When interstitial O near the interface of amorphous HfO2 on monolayer WSe2 (0.1 Å into the monolayer WSe2 from interface 1, bonded to 1 Hf + 1 Se at charge 0, bonded to 3 Hf at charge -2, Fermi level at the VBM of monolayer WSe2, against O2 molecules) is calculated with r2SCAN+rVV10 (remark: one site in one model; includes a wider rearrangement of the stack; not converged with the cell's size; not checked against measurements), the formation energy of the 0 charge state is -0.55 eV and the formation energy of the -1 charge state is -0.18 eV.